{"formula": "three-coordinate oxygen vacancy neighboring titanium and scandium in HfO2 at a relative chemical potential Δμ(O) of −3 eV", "xc": "r²SCAN (Freysoldt)", "remark": "Fermi level 2 eV below the conduction edge", "formation energy [eV]": 1.85}